Relaxed structures from a DFT study of these cases:
- an O vacancy with added 2 H near the interface of amorphous SiO2 on amorphous InGaZnO4 (model 2)
- an O vacancy near the interface of amorphous SiO2 on amorphous InGaZnO4 (model 2)

They can include metastable forms and reference structures, such as a clean host or a free molecule. Learned potentials proposed many of the starting structures, and made any amorphous part.

A periodic cell (Ga20H2In20O149Si35Zn20, charge +4), relaxed in r2SCAN:
246
Lattice="11 0 0 0 11 0 0 0 26.7144" pbc="T T T"
In 10.987 9.027 0.025
O 7.051 1.461 0.213
In 8.359 5.934 0.206
Zn 9.033 1.196 0.302
O 7.232 4.038 0.562
Zn 10.611 3.642 0.703
O 6.624 7.069 0.707
O 9.732 10.515 0.937
O 6.689 9.645 1.012
Ga 2.477 10.577 1.036
O 9.648 7.739 1.135
Zn 2.586 7.562 1.189
Zn 6.031 0.465 1.536
O 3.917 6.298 1.674
O 1.388 9.176 1.723
O 4.172 -0.001 1.76
Zn 2.258 2.564 1.823
O 9.497 2.435 1.851
O 1.542 0.853 2.102
O 0.963 4.105 2.054
O 9.044 5.343 2.135
In 8.451 9.223 2.235
Zn 10.63 6.577 2.38
Zn 10.517 0.724 2.478
In 7.849 3.451 2.641
In 5.67 6.687 2.607
O 3.561 3.387 2.868
O 1.426 6.86 2.879
O 6.509 1.881 3.178
In 2.798 5.276 3.183
O 7.446 7.649 3.432
Ga 4.461 10.23 3.44
O 8.883 10.814 3.501
O 6.708 5.069 3.642
Ga 1.58 8.585 3.617
O 3.47 8.721 3.689
O 6.282 10.207 3.731
In 0.016 3.618 3.851
Ga 8.443 5.991 3.897
Zn 4.738 2.388 3.992
O 0.123 1.633 4.242
Zn 1.865 0.819 4.31
O 9.088 4.089 4.431
O 4.403 6.262 4.415
O 10.034 6.756 4.427
O 3.808 0.623 4.465
Ga 7.283 0.658 4.451
O 0.866 10.005 4.584
Zn 10.017 0.084 5.144
O 1.528 4.653 5.059
Zn 6.851 8.69 5.104
Ga 5.685 5.148 5.346
O 4.536 3.629 5.55
Ga 3.674 7.708 5.468
O 1.756 7.77 5.525
O 8.584 1.385 5.597
O 4.998 9.008 5.941
Ga 2.739 3.609 6.113
In 0.216 6.349 6.14
O 6.646 6.75 6.102
O 8.283 9.597 6.079
O 6.145 0.976 6.181
O 2.319 1.793 6.237
In 8.999 3.267 6.443
O 6.992 4.242 6.43
Ga 1.057 9.478 6.445
In 4.277 0.064 6.487
O 10.948 10.969 6.902
O 3.976 6.66 7.04
O 9.52 5.333 7.141
O 2.668 9.864 7.239
Zn 7.854 0.404 7.27
Zn 6.133 2.68 7.268
Ga 7.701 5.819 7.337
Ga 0.854 1.488 7.385
O 10.879 3.045 7.388
O 10.85 8.307 7.428
Zn 5.55 7.767 7.483
Ga 9.039 8.844 7.549
O 2.822 4.078 7.876
O 8.025 2.262 8.13
O 1.08 6.093 8.188
Ga 2.981 5.9 8.363
O 8.176 7.437 8.379
O 4.433 0.596 8.562
Zn 0.002 4.502 8.685
Zn 3.359 2.458 8.827
O 8.39 10.143 8.764
O 1.672 1.413 9.032
O 5.449 3.026 9.034
O 7.175 5.271 9.087
O 5.409 8.735 9.065
Ga 0.669 7.798 9.219
In 3.516 9.708 9.154
O 2.592 7.731 9.594
Ga 8.604 2.678 9.814
Ga 8.72 6.164 9.82
Ga 5.662 4.62 9.933
O 4.111 5.651 9.863
O 0.537 9.553 10.009
Zn 9.89 10.582 9.966
O 9.988 1.51 10.087
O 9.485 4.369 10.169
O 10.335 7.057 10.236
In 7.105 8.965 10.206
In 5.288 1.292 10.42
Ga 0.715 2.008 10.456
O 3.675 2.572 10.805
O 1.076 3.824 10.803
Ga 3.659 7.076 11.126
O 3.502 10.581 11.061
O 7.41 2.089 11.152
O 7.903 7.146 11.189
O 6.135 10.58 11.34
O 8.788 9.77 11.507
Ga 2.802 3.933 11.569
In 1.565 10.118 11.744
O 5.964 4.69 11.778
Zn 10.616 4.618 11.935
O 5.275 7.773 11.859
O 0.866 1.085 12.012
O 2.958 5.691 12.248
In 9.695 7.943 12.221
O 2.69 8.318 12.377
In 7.718 0.355 12.464
In 4.508 9.597 12.645
Zn 6.966 3.329 12.701
In 6.712 6.397 12.736
O 10.775 6.273 12.866
Zn 1.495 6.947 13.128
O 2.831 3.332 13.34
O 0.193 9.186 13.284
O 6.295 1.755 13.58
O 10.501 3.266 13.585
O 8.173 4.509 13.695
In 1.287 1.962 13.815
O 8.196 7.551 13.857
O 2.185 10.802 13.899
In 3.573 4.998 14.221
O 5.481 10.405 14.231
O 8.605 0.221 14.306
O 5.379 6.136 14.425
Si 1.019 9.889 14.508
Si 9.363 3.855 14.59
Si 5.635 0.895 14.789
O 2.219 6.368 15.033
O 0.022 10.903 15.333
O 4.259 1.526 15.383
Si 8.132 7.864 15.432
O 4.032 8.219 15.403
Si 9.455 10.585 15.439
O 8.665 2.701 15.57
Si 5.304 7.248 15.634
O 1.443 8.807 15.621
O 1.763 2.519 15.708
O 10.067 4.795 15.756
O 6.584 8.181 15.791
Si 2.563 7.703 15.874
O 9.121 9.082 15.85
O 6.636 0.965 16.114
Si 3.246 2.419 16.234
O 3.977 3.976 16.248
O 8.491 6.695 16.483
Si 7.951 1.713 16.581
O 9.137 0.461 16.977
Si 9.51 5.595 17.023
O 5.019 6.339 16.95
Si 4.792 4.821 17.409
O 2.655 7.51 17.475
O 6.225 4.178 17.681
O 3.121 1.959 17.799
O 10.66 6.338 17.947
O 0.456 1.304 17.961
O 7.809 2.28 18.08
O 8.765 4.711 18.16
Si 10.156 0.482 18.363
Si 7.514 3.792 18.554
Si 1.783 1.917 18.694
O 3.944 4.767 18.77
O 10.512 9.939 18.805
Si 2.757 7.969 18.986
O 1.408 3.373 19.275
O 2.981 9.543 19.282
Si 0.074 6.556 19.461
O 1.3 7.56 19.598
O 9.459 1.115 19.689
O 3.841 7.16 19.851
O 2.078 0.955 19.965
O 7.288 3.894 20.153
Si 3.933 5.577 20.165
O 10.068 7.761 20.295
Si 10.646 9.414 20.34
O 0.113 5.29 20.428
Si 2.425 10.488 20.471
Si 1.314 4.18 20.667
H 9.334 7.531 20.886
O 2.659 5.021 20.978
O 5.287 5.409 20.997
O 1.052 9.775 21.024
Si 9.198 0.677 21.227
O 9.495 10.058 21.27
Si 6.533 4.51 21.439
O 7.626 0.787 21.666
O 3.515 10.692 21.657
O 1.045 3.175 21.873
O 10.086 1.492 22.257
O 5.963 3.268 22.314
O 7.513 5.498 22.275
O 5.904 9.741 22.439
Si 6.92 10.967 22.838
Si 4.472 10.436 22.883
Si 0.161 2.453 23.015
H 7.168 8.232 22.979
O 5.516 0.879 23.323
O 8.058 7.935 23.263
O 9.726 6.091 23.611
Si 8.125 6.169 23.613
Si 5.505 2.615 23.69
O 10.369 3.599 23.811
O 7.967 10.469 23.935
O 1.082 1.566 24.006
O 3.731 9.856 24.136
O 4.023 2.958 24.196
O 1.146 5.536 24.285
Si 10.618 5.048 24.502
Si 8.708 9.101 24.493
O 3.238 7.301 24.681
O 10.255 9.122 24.702
O 6.629 2.856 24.8
O 7.452 5.861 24.981
Si 2.183 6.223 25.343
Si 3.887 8.667 25.288
O 5.502 8.548 25.427
Si 1.072 1.409 25.647
Si 3.546 3.392 25.729
O 3.089 4.925 25.823
O 7.994 8.551 25.796
O 10.12 4.997 26.046
O 10.692 2.014 26.208
O 2.314 2.419 26.213
O 1.424 10.917 26.153
Si 6.455 2.902 26.453
O 1.336 7.021 26.46
Si 6.587 8.478 26.623
O 4.828 3.026 26.66
O 3.307 9.096 26.696

A periodic cell (Ga20H2In20O149Si35Zn20, charge +4), relaxed in r2SCAN:
246
Lattice="11 0 0 0 11 0 0 0 26.7144" pbc="T T T"
O 3.328 9.075 0.003
O 7.093 1.465 0.222
In 8.392 5.951 0.159
Zn 9.073 1.199 0.296
O 7.241 4.057 0.56
Zn 10.661 3.64 0.682
O 6.662 7.095 0.67
O 6.737 9.657 0.996
O 9.77 10.536 0.962
Ga 2.499 10.563 1.039
O 9.67 7.756 1.115
Zn 2.583 7.555 1.187
Zn 6.06 0.453 1.533
O 3.939 6.308 1.668
O 1.387 9.177 1.72
O 4.195 0.003 1.755
O 9.533 2.456 1.84
Zn 2.304 2.554 1.861
O 1.009 4.097 2.046
O 1.573 0.855 2.093
O 9.062 5.364 2.115
In 8.479 9.232 2.223
Zn 10.651 6.591 2.35
Zn 10.544 0.732 2.474
In 7.876 3.467 2.626
In 5.703 6.7 2.568
O 3.62 3.407 2.853
O 1.44 6.86 2.882
O 6.537 1.895 3.174
In 2.826 5.286 3.176
O 7.461 7.664 3.422
Ga 4.469 10.243 3.441
O 8.891 10.821 3.506
O 6.728 5.087 3.631
Ga 1.581 8.596 3.607
O 3.469 8.74 3.695
O 6.289 10.221 3.728
In 0.031 3.629 3.831
Ga 8.464 6.009 3.873
Zn 4.772 2.398 3.998
O 0.141 1.644 4.231
Zn 1.877 0.824 4.322
Ga 7.303 0.666 4.44
O 9.108 4.104 4.419
O 4.421 6.281 4.407
O 10.048 6.775 4.418
O 3.82 0.64 4.465
O 0.872 10.016 4.583
O 1.543 4.659 5.05
Zn 10.03 0.1 5.139
Zn 6.856 8.7 5.094
Ga 5.702 5.168 5.329
Ga 3.68 7.72 5.459
O 1.759 7.783 5.526
O 8.593 1.396 5.596
O 4.552 3.645 5.551
O 5.002 9.022 5.94
Ga 2.752 3.621 6.108
In 0.223 6.362 6.129
O 6.648 6.769 6.108
O 8.277 9.61 6.084
O 6.149 0.995 6.182
O 2.326 1.806 6.241
In 9 3.281 6.43
O 7.003 4.26 6.424
Ga 1.063 9.488 6.444
In 4.286 0.074 6.489
O 10.955 10.983 6.9
O 3.967 6.681 7.044
O 9.523 5.351 7.143
O 2.67 9.882 7.242
Zn 7.854 0.421 7.264
Zn 6.129 2.704 7.262
Ga 7.701 5.835 7.338
Ga 0.857 1.504 7.384
O 10.874 3.056 7.384
O 10.851 8.323 7.434
Zn 5.544 7.784 7.481
Ga 9.04 8.859 7.549
O 2.826 4.091 7.871
O 8.023 2.281 8.126
O 1.075 6.106 8.191
Ga 2.975 5.91 8.361
O 8.177 7.456 8.389
O 4.428 0.609 8.569
Zn 10.97 4.528 8.661
Zn 3.353 2.475 8.833
O 8.391 10.16 8.765
O 1.666 1.433 9.036
O 5.445 3.044 9.033
O 7.163 5.292 9.089
O 5.402 8.748 9.068
Ga 0.659 7.809 9.225
In 3.508 9.723 9.158
O 2.581 7.748 9.605
Ga 8.597 2.694 9.809
Ga 8.708 6.18 9.83
Ga 5.65 4.637 9.935
O 4.089 5.655 9.876
O 0.53 9.564 10.023
Zn 9.891 10.596 9.966
O 9.978 1.525 10.096
O 9.477 4.385 10.168
O 10.326 7.069 10.249
In 7.108 8.979 10.192
In 5.287 1.31 10.416
Ga 0.706 2.021 10.46
O 3.677 2.591 10.814
O 1.07 3.829 10.829
Ga 3.631 7.084 11.134
O 3.485 10.595 11.067
O 7.403 2.107 11.153
O 7.885 7.16 11.201
O 6.13 10.589 11.335
O 8.786 9.781 11.512
Ga 2.797 3.946 11.583
O 5.956 4.703 11.784
In 1.552 10.126 11.764
Zn 10.613 4.637 11.934
O 5.25 7.775 11.862
O 0.851 1.092 12.015
In 9.672 7.949 12.232
O 2.931 5.706 12.265
O 2.675 8.334 12.395
In 7.715 0.372 12.45
In 4.507 9.608 12.628
Zn 6.953 3.341 12.709
In 6.676 6.414 12.746
O 10.753 6.283 12.883
Zn 1.466 6.98 13.149
O 0.181 9.172 13.316
O 2.816 3.346 13.358
O 6.27 1.756 13.567
O 10.484 3.278 13.598
O 8.148 4.511 13.729
In 1.266 1.975 13.816
O 8.156 7.551 13.873
O 2.143 10.824 13.927
In 3.526 5.024 14.243
O 5.44 10.408 14.24
O 8.55 0.209 14.316
O 5.332 6.16 14.45
Si 0.991 9.898 14.539
Si 9.352 3.865 14.608
Si 5.601 0.903 14.776
O 2.18 6.396 15.066
O 10.971 10.904 15.347
O 4.226 1.542 15.367
Si 8.093 7.853 15.449
Si 9.41 10.568 15.438
O 3.994 8.237 15.482
O 8.665 2.701 15.594
O 1.726 2.53 15.718
Si 5.261 7.255 15.674
O 1.417 8.838 15.675
O 10.061 4.809 15.775
O 6.551 8.176 15.827
Si 2.521 7.718 15.932
O 9.088 9.067 15.862
O 6.592 0.986 16.109
Si 3.214 2.421 16.231
O 3.942 3.977 16.272
O 8.454 6.681 16.498
Si 7.916 1.713 16.576
O 9.076 0.441 16.985
Si 9.495 5.605 17.041
O 4.965 6.338 16.987
Si 4.777 4.81 17.423
O 2.588 7.497 17.537
O 6.238 4.197 17.631
O 3.085 1.927 17.789
O 0.412 1.248 17.937
O 10.602 6.376 18
O 7.768 2.266 18.086
O 8.773 4.685 18.165
Si 10.103 0.453 18.348
Si 7.5 3.793 18.529
Si 1.735 1.883 18.662
O 3.989 4.691 18.817
O 10.399 9.908 18.827
Si 2.717 7.902 19.062
O 1.339 3.338 19.238
O 2.941 9.473 19.389
Si 0.009 6.538 19.526
O 9.436 1.14 19.687
O 1.264 7.502 19.69
O 2.014 0.919 19.934
O 3.819 7.072 19.892
O 7.256 3.884 20.13
Si 3.904 5.49 20.216
O 0.036 5.232 20.44
O 9.997 7.744 20.391
Si 10.534 9.392 20.364
Si 2.333 10.471 20.5
Si 1.243 4.123 20.646
O 2.587 4.953 20.966
O 0.931 9.798 21.038
O 5.196 5.249 21.133
H 9.402 7.513 21.138
Si 9.214 0.694 21.212
O 9.365 10.083 21.262
Si 6.571 4.505 21.462
H 7.092 1.767 21.641
O 7.527 0.852 21.66
O 3.386 10.743 21.709
O 0.988 3.081 21.826
O 9.989 1.505 22.302
O 6.186 3.089 22.274
O 7.529 5.495 22.265
O 5.787 9.748 22.348
Si 4.382 10.415 22.883
Si 6.843 10.837 22.889
Si 0.165 2.4 23.034
O 8.275 7.915 23.199
O 5.528 0.847 23.373
O 9.799 5.959 23.509
Si 8.21 6.286 23.551
Si 5.587 2.589 23.706
O 8.03 10.433 23.818
O 10.433 3.522 23.881
O 1.083 1.458 23.965
O 4.11 3.018 24.132
O 3.689 9.84 24.156
O 1.198 5.487 24.29
Si 8.761 8.984 24.364
Si 10.657 5.012 24.493
O 3.275 7.281 24.698
O 10.297 9.163 24.693
O 6.704 2.853 24.805
O 7.563 5.906 24.933
Si 2.217 6.197 25.349
Si 3.909 8.65 25.309
O 5.523 8.607 25.42
Si 1.109 1.372 25.622
Si 3.59 3.384 25.689
O 8.032 8.604 25.74
O 3.143 4.91 25.828
O 10.162 4.992 26.042
O 2.365 2.388 26.11
O 1.461 10.89 26.149
O 10.747 1.992 26.207
Si 6.495 2.901 26.46
O 1.36 6.987 26.461
O 4.862 2.986 26.618
Si 6.647 8.506 26.579
In 10.982 9.055 26.705

A periodic cell (Ga20In20O149Si35Zn20, charge +2), relaxed in HSE06:
244
Lattice="11 0 0 0 11 0 0 0 26.7144" pbc="T T T"
In 10.891 9.11 -0.001
In 8.348 5.82 0.095
O 7.031 1.408 0.206
Zn 9.036 1.216 0.256
O 7.222 3.969 0.549
Zn 10.642 3.631 0.684
O 6.682 6.967 0.699
O 6.651 9.488 1.046
Ga 2.441 10.564 1.017
O 9.707 10.575 0.985
Zn 2.578 7.564 1.146
Zn 5.889 0.251 1.156
O 9.686 7.826 1.194
O 3.949 6.352 1.713
O 1.365 9.181 1.71
O 9.49 2.45 1.819
Zn 2.272 2.595 1.794
O 4.141 10.991 1.754
O 1.569 0.873 2.105
O 0.965 4.117 2.06
O 9.039 5.37 2.085
In 8.46 9.249 2.24
Zn 10.669 6.598 2.313
Zn 10.513 0.774 2.466
In 7.875 3.474 2.633
In 5.718 6.713 2.591
O 3.521 3.411 2.923
O 1.452 6.878 2.901
In 2.837 5.324 3.188
O 6.555 2.021 3.321
O 7.457 7.682 3.447
Ga 4.484 10.287 3.454
O 8.882 10.824 3.529
O 6.74 5.12 3.648
Ga 1.595 8.621 3.593
O 3.473 8.788 3.721
Ga 8.479 6.025 3.838
O 6.286 10.245 3.77
In 0.057 3.658 3.862
Zn 4.768 2.444 4.007
O 0.136 1.674 4.23
Zn 1.877 0.842 4.283
Ga 7.307 0.702 4.421
O 9.128 4.11 4.408
O 4.424 6.308 4.428
O 10.058 6.76 4.412
O 3.822 0.664 4.487
O 0.886 10.029 4.584
Zn 10.038 0.126 5.141
O 1.536 4.696 5.08
Zn 6.853 8.733 5.11
Ga 5.719 5.191 5.336
Ga 3.68 7.748 5.469
O 1.759 7.812 5.537
O 8.585 1.393 5.619
O 4.553 3.698 5.569
O 4.999 9.041 5.968
Ga 2.761 3.663 6.123
In 0.231 6.393 6.118
O 6.63 6.768 6.145
O 8.278 9.61 6.117
O 6.141 1.001 6.241
O 2.327 1.857 6.245
In 8.99 3.283 6.41
O 7.024 4.269 6.428
Ga 1.08 9.514 6.445
In 4.291 0.09 6.507
O 10.984 0.01 6.89
O 9.531 5.364 7.12
O 3.933 6.732 7.068
Zn 7.846 0.419 7.271
Zn 6.15 2.718 7.278
Ga 7.714 5.841 7.344
O 2.679 9.911 7.268
Ga 0.863 1.539 7.377
O 10.851 3.069 7.369
O 10.861 8.353 7.44
Zn 5.533 7.791 7.499
Ga 9.048 8.865 7.571
O 2.835 4.129 7.886
O 8.038 2.295 8.142
O 1.06 6.128 8.194
Ga 2.961 5.944 8.384
O 8.196 7.449 8.382
O 4.419 0.623 8.6
Zn 10.909 4.567 8.615
O 8.392 10.157 8.787
Zn 3.348 2.508 8.856
O 1.65 1.495 9.037
O 5.454 3.069 9.042
O 7.16 5.316 9.091
O 5.419 8.771 9.083
Ga 0.646 7.83 9.235
In 3.529 9.725 9.174
O 2.566 7.758 9.625
Ga 8.598 2.703 9.827
Ga 8.692 6.206 9.845
Ga 5.651 4.662 9.945
O 4.105 5.7 9.88
O 0.511 9.58 10.031
Zn 9.867 10.612 10.013
O 9.977 1.541 10.13
O 9.472 4.403 10.165
In 7.1 9.021 10.22
O 10.301 7.105 10.252
In 5.309 1.344 10.413
Ga 0.703 2.035 10.483
O 3.712 2.623 10.826
O 1.073 3.821 10.896
O 3.465 10.555 11.082
O 7.402 2.105 11.166
Ga 3.615 7.082 11.17
O 7.865 7.193 11.203
O 6.106 10.622 11.336
O 8.743 9.793 11.537
Ga 2.793 3.926 11.635
O 6.005 4.725 11.775
In 1.538 10.115 11.761
O 5.227 7.796 11.894
O 0.892 1.095 12.02
Zn 10.599 4.621 11.982
O 2.965 5.68 12.301
In 9.657 7.96 12.251
O 2.653 8.316 12.407
In 7.664 0.368 12.501
Zn 6.978 3.356 12.728
In 6.662 6.443 12.748
In 4.468 9.609 12.665
O 10.761 6.306 12.859
Zn 1.485 6.936 13.197
O 0.147 9.212 13.269
O 2.838 3.32 13.389
O 6.259 1.781 13.591
O 10.51 3.256 13.62
O 8.211 4.497 13.704
In 1.278 1.956 13.837
O 8.152 7.548 13.877
O 2.138 10.798 13.913
O 5.493 10.422 14.207
O 8.603 0.251 14.3
In 3.543 4.971 14.306
O 5.355 6.103 14.439
Si 0.97 9.883 14.511
Si 9.377 3.85 14.632
Si 5.622 0.904 14.8
O 2.216 6.358 15.079
O 4.234 1.486 15.399
O 4.023 8.203 15.38
O 10.981 10.877 15.351
Si 8.119 7.836 15.465
Si 9.407 10.608 15.466
O 8.647 2.708 15.59
O 1.415 8.768 15.567
O 1.761 2.497 15.718
Si 5.265 7.205 15.657
O 10.097 4.784 15.772
O 6.566 8.096 15.846
O 9.044 9.107 15.839
Si 2.558 7.713 15.904
O 6.626 0.977 16.108
Si 3.227 2.368 16.275
O 3.969 3.915 16.296
O 8.57 6.689 16.482
Si 7.929 1.731 16.608
O 4.89 6.296 16.939
O 9.099 0.483 16.977
Si 9.586 5.596 17.066
Si 4.8 4.777 17.442
O 2.654 7.613 17.489
O 6.293 4.252 17.586
O 3.085 1.869 17.812
O 0.41 1.306 17.958
O 10.737 6.29 17.972
O 7.746 2.297 18.091
O 8.805 4.681 18.145
Si 10.122 0.476 18.394
Si 7.518 3.831 18.547
Si 1.746 1.858 18.721
O 4.054 4.645 18.843
O 10.435 9.945 18.787
Si 2.794 7.889 19.049
O 1.436 3.325 19.287
O 2.999 9.455 19.396
Si 0.032 6.579 19.54
O 9.412 1.143 19.684
O 1.456 7.296 19.678
O 3.975 7.074 19.77
O 2.004 0.858 19.952
O 7.229 3.957 20.117
Si 3.962 5.521 20.208
O 10.07 7.73 20.18
Si 10.498 9.28 20.304
O 0.069 5.223 20.419
Si 2.311 10.396 20.513
Si 1.287 4.172 20.657
O 2.647 4.993 20.965
O 0.938 9.67 20.964
O 5.245 5.362 21.134
Si 9.161 0.645 21.211
O 9.421 10.048 21.23
Si 6.57 4.537 21.48
O 7.593 0.766 21.651
O 3.334 10.681 21.748
O 1.042 3.146 21.862
O 10.074 1.455 22.231
O 6.05 3.231 22.312
O 7.566 5.487 22.278
O 5.798 9.75 22.301
Si 6.889 10.863 22.766
Si 4.426 10.428 22.854
Si 0.154 2.401 22.978
O 5.496 0.845 23.297
O 8.201 7.929 23.284
Si 8.213 6.307 23.535
Si 5.544 2.553 23.648
O 9.805 6.002 23.57
O 10.386 3.506 23.841
O 7.888 10.424 23.917
O 1.081 1.51 23.974
O 4.063 2.924 24.161
O 3.784 9.837 24.164
O 1.188 5.413 24.316
Si 8.672 9.019 24.395
Si 10.632 4.978 24.473
O 3.205 7.28 24.679
O 6.628 2.796 24.802
O 10.206 9.238 24.754
O 7.549 5.874 24.91
Si 2.204 6.154 25.341
Si 3.886 8.628 25.279
O 5.477 8.439 25.481
Si 1.076 1.398 25.605
Si 3.573 3.354 25.673
O 3.18 4.896 25.806
O 8.015 8.568 25.807
O 10.146 4.947 26.035
O 10.716 1.996 26.206
O 2.32 2.412 26.166
O 1.417 10.92 26.154
Si 6.438 2.849 26.432
O 1.369 6.896 26.492
O 4.816 2.948 26.649
Si 6.63 8.36 26.588
O 3.292 9.093 26.679

A periodic cell (Ga20In20O150Si35Zn20), relaxed in r2SCAN:
245
Lattice="11 0 0 0 11 0 0 0 26.7144" pbc="T T T"
O 4.854 3.042 0.006
O 7.093 1.493 0.184
In 8.454 5.897 0.16
Zn 9.083 1.18 0.255
O 7.272 4.031 0.604
Zn 10.699 3.596 0.671
O 6.759 7.051 0.701
Zn 5.886 0.304 0.988
O 6.687 9.557 0.996
O 9.788 10.519 0.957
Ga 2.506 10.561 0.992
Zn 2.701 7.624 1.138
O 9.693 7.752 1.188
O 4.199 0.04 1.739
Zn 2.334 2.578 1.727
O 3.986 6.354 1.712
O 1.446 9.176 1.733
O 9.563 2.435 1.863
O 1.616 0.859 2.123
O 1.025 4.113 2.055
O 9.104 5.347 2.158
In 8.482 9.242 2.192
Zn 10.707 6.573 2.344
Zn 10.576 0.721 2.436
In 7.898 3.464 2.62
In 5.766 6.725 2.57
O 3.548 3.375 2.927
O 1.474 6.863 2.929
In 2.845 5.292 3.16
O 6.585 2.012 3.347
Ga 4.538 10.292 3.419
O 7.495 7.679 3.455
O 8.924 10.815 3.509
Ga 1.637 8.611 3.589
O 6.757 5.111 3.655
O 3.522 8.788 3.72
In 0.046 3.607 3.812
O 6.324 10.21 3.802
Ga 8.501 6.012 3.879
Zn 4.797 2.421 4.006
Zn 1.912 0.815 4.23
O 0.17 1.633 4.262
Ga 7.351 0.675 4.402
O 4.432 6.285 4.429
O 3.842 0.651 4.469
O 9.142 4.088 4.451
O 10.066 6.774 4.462
O 0.906 10.007 4.588
Zn 10.066 0.099 5.134
O 1.532 4.649 5.093
Zn 6.862 8.708 5.117
Ga 5.72 5.166 5.328
Ga 3.703 7.726 5.473
O 8.6 1.347 5.639
O 4.56 3.66 5.587
O 1.786 7.785 5.555
O 5.009 9.018 6
Ga 2.76 3.622 6.13
In 0.254 6.332 6.13
O 6.647 6.754 6.136
O 8.285 9.586 6.121
O 6.133 0.986 6.261
O 2.378 1.797 6.307
In 9.005 3.245 6.435
O 7.02 4.243 6.429
Ga 1.078 9.469 6.445
In 4.263 0.089 6.509
O 10.975 10.964 6.904
O 3.954 6.686 7.077
O 9.534 5.315 7.17
Zn 7.815 0.386 7.278
Zn 6.12 2.703 7.271
Ga 7.715 5.81 7.345
O 2.665 9.886 7.281
Ga 0.876 1.478 7.402
O 10.871 3.017 7.414
Zn 5.555 7.76 7.504
O 10.854 8.312 7.45
Ga 9.041 8.842 7.584
O 2.816 4.098 7.899
O 8.014 2.268 8.153
O 1.055 6.089 8.212
Ga 2.957 5.921 8.392
O 8.184 7.421 8.395
O 4.404 0.589 8.621
Zn 10.933 4.513 8.663
O 8.354 10.133 8.797
Zn 3.325 2.474 8.86
O 5.408 3.046 9.033
O 1.642 1.425 9.081
O 7.14 5.276 9.09
O 5.393 8.702 9.101
Ga 0.627 7.798 9.241
In 3.517 9.69 9.189
O 2.543 7.735 9.635
Ga 8.563 2.672 9.844
Ga 8.678 6.162 9.849
Ga 5.621 4.636 9.94
O 4.074 5.675 9.901
O 0.457 9.555 10.025
Zn 9.811 10.584 10.036
O 9.946 1.509 10.15
O 9.449 4.365 10.189
O 10.296 7.051 10.268
In 7.056 8.967 10.263
In 5.269 1.317 10.439
Ga 0.676 2.004 10.506
O 3.662 2.594 10.842
O 1.044 3.808 10.871
O 3.437 10.529 11.105
O 7.35 2.08 11.172
Ga 3.599 7.048 11.203
O 7.845 7.129 11.215
O 6.048 10.579 11.352
O 8.697 9.757 11.555
Ga 2.757 3.901 11.664
In 1.499 10.089 11.748
O 5.937 4.692 11.768
O 5.21 7.782 11.928
Zn 10.57 4.606 11.97
O 0.844 1.076 12.062
O 2.936 5.646 12.341
In 9.632 7.922 12.265
O 2.606 8.262 12.412
In 7.574 0.332 12.529
Zn 6.911 3.334 12.722
In 6.651 6.379 12.785
In 4.377 9.576 12.755
O 10.739 6.264 12.893
O 0.113 9.187 13.247
Zn 1.462 6.894 13.252
O 2.736 3.283 13.417
O 6.117 1.819 13.588
O 10.423 3.28 13.611
O 8.133 4.574 13.616
In 1.17 1.93 13.898
O 8.116 7.564 13.877
O 2.183 10.685 13.887
O 8.657 0.468 14.221
O 5.524 10.432 14.211
In 3.464 4.911 14.386
O 5.285 6.077 14.435
Si 0.957 9.84 14.491
Si 9.285 3.934 14.591
Si 5.551 0.924 14.826
O 2.154 6.333 15.156
O 10.987 10.927 15.244
O 3.932 8.198 15.371
Si 9.392 10.745 15.397
O 4.145 1.415 15.466
Si 8.06 7.919 15.454
O 8.497 2.852 15.556
Si 5.18 7.196 15.644
O 1.308 8.722 15.574
O 10.004 4.888 15.704
O 8.922 9.262 15.719
O 1.677 2.435 15.781
O 6.487 8.089 15.819
Si 2.481 7.707 15.99
O 6.602 1.022 16.09
Si 3.133 2.281 16.383
O 3.885 3.844 16.35
O 8.582 6.843 16.512
Si 7.887 1.816 16.594
O 9.116 0.631 16.874
O 4.773 6.275 16.908
Si 9.556 5.676 17.045
Si 4.751 4.758 17.444
O 6.269 4.275 17.501
O 2.59 7.71 17.565
O 3 1.751 17.902
O 10.773 6.294 17.9
O 0.493 0.819 18.015
O 7.726 2.344 18.091
O 8.743 4.759 18.104
Si 10.007 0.368 18.412
Si 7.469 3.885 18.527
O 9.575 9.828 18.677
Si 1.681 1.611 18.877
O 4.07 4.635 18.863
Si 2.676 8.035 19.164
O 1.251 3.131 19.284
O 2.987 9.575 19.444
Si 10.957 6.61 19.504
O 9.576 1.294 19.66
O 1.283 7.455 19.707
O 3.843 7.098 19.785
O 9.752 7.558 20.032
O 7.119 4.01 20.076
O 1.911 0.786 20.206
Si 3.894 5.554 20.206
Si 9.336 9.102 20.178
O 0.018 5.201 20.31
Si 1.207 4.121 20.579
O 2.554 4.971 20.843
O 7.842 9.09 20.825
Si 2.519 10.378 20.864
O 10.075 10.205 21.123
Si 9.42 0.699 21.191
O 5.162 5.386 21.164
O 7.826 0.581 21.493
Si 6.445 4.475 21.488
O 3.851 0.022 21.613
O 1.658 9.487 21.764
O 1.068 3.245 21.916
Si 7.464 10.088 22.087
O 10.139 1.575 22.296
O 5.925 3.162 22.273
O 7.483 5.318 22.353
O 5.948 9.801 22.482
Si 4.651 10.657 22.939
Si 0.287 2.41 23.034
O 8.227 7.689 23.307
O 9.789 5.771 23.532
O 8.369 10.123 23.46
Si 8.203 6.094 23.578
O 5.221 1.011 23.661
Si 5.46 2.594 23.698
O 1.23 1.496 24.001
O 10.583 3.425 24.053
O 3.833 9.841 24.076
O 4.063 3.282 24.231
Si 8.848 8.819 24.303
O 1.216 5.514 24.36
Si 10.708 4.95 24.532
O 3.248 7.29 24.743
O 6.607 2.974 24.802
O 10.377 8.811 24.758
O 7.598 5.764 25.012
Si 3.935 8.696 25.2
Si 2.201 6.243 25.41
O 5.519 8.435 25.446
Si 1.167 1.389 25.621
O 8.063 8.672 25.74
Si 3.591 3.482 25.762
O 3.059 4.971 26.05
O 10.242 4.985 26.111
O 2.386 2.425 26.243
O 1.48 10.904 26.165
O 10.794 1.943 26.27
Si 6.477 2.954 26.415
O 1.36 7.044 26.545
Si 6.687 8.419 26.523
In 0.011 8.97 26.69
O 3.386 9.135 26.662
